DFT results

We ran PBEsol+SOC on rhombohedral Mg2CoWO6 (R3, #146) and found that its maximum local spin moment is 2.516 μ_B and its magnitude of the largest atomic orbital magnetic moment is 0.171 μ_B.
We ran HSE06+D3(BJ) on the point defect Cl_Br[0] (site 1 of 2) in triclinic SbBrCl3 (P1, #1) (simulation box of 30 atoms) (remark: doubtful) and found that its calculated maximum gap around the Fermi energy is 2.368 eV.
When monoclinic ordered CuIn0.5Al0.5O2 (C2/m, #12) is calculated with HSE06, the calculated maximum gap around the Fermi energy is 2.321 eV and the calculated HOMO-LUMO energy gap ΔE_HL is 2.321 eV.
When the point defect Zn_Hg (site 3 of 3) in trigonal ordered Mg0.125Cd0.5Hg0.375S (P3m1, #156) (on 1 of 9 sublattice sites) is calculated with HISS, the calculated maximum gap around the Fermi energy is 1.908 eV and the calculated HOMO-LUMO energy gap ΔE_HL is 1.908 eV.
When the point defect V_Al[0] (next to 6 Al, 2 Pt, 2 Rh and 4 Ru) in orthorhombic RuRhPtAl3 (Amm2, #38) (24-atom host supercell, chemical potentials taken from the elemental phases) is calculated with r2SCAN-L (remark: doubtful: it includes the strain energy of another functional's geometry), the defect formation enthalpy ΔH_f is 2.73 eV.
When the monoclinic Nb2Mo2CN3 (110) surface (P2/m, #10) (7.6 Å slab) is calculated with PET-MAD-S 1.6 (machine-learned potential), the surface energy per unit area is 2.08 J/m².
We ran vdW-DF3-opt2 on the (010) surface of RuB (Immm) (12.3 Å film) (remark: doubtful: it includes the strain energy of another functional's geometry) and found that its surface energy per unit area is 3.39 J/m².
When Ge substituting for Ag (site 1 of 2) in Ag3AsS4 (Pmn21) (1 in 12) is calculated with MVS, the calculated maximum gap around the Fermi energy is 1.058 eV and the calculated HOMO-LUMO energy gap ΔE_HL is 0.000 eV.